We ran r²SCAN on NaCl-type gallium nitride and found that its energy difference ΔE with respect to the wurtzite phase is 474.8 meV atom⁻¹.